Computed values

MoC metal gate on 2.1 nm HfO2 over a 0.7 nm SiO2 interfacial layer (3 O-plane and 4 contact-plane sites vacant, 3 N and 1 O incorporated in the second plane) was studied in VASP (PBE), where its threshold voltage equals 0.0878 V, its log10 of the gate leakage equals -4.27 A/cm², its channel charge equals 9.10 10¹²/cm² and its effective work function equals 4.30 eV.
the HKMG stack (TiC gate, 1.8 nm HfO2 HK, 0.7 nm SiO2 IL, contact plane containing 4 Ta, O plane containing 3 C) was studied in our DFT code (PBE), where its threshold voltage equals 0.205 V, its log10 of the gate leakage equals -3.47 A/cm², its channel charge equals 7.59 10¹²/cm², its effective work function equals 4.41 eV and its work of separation equals 8.01 J/m².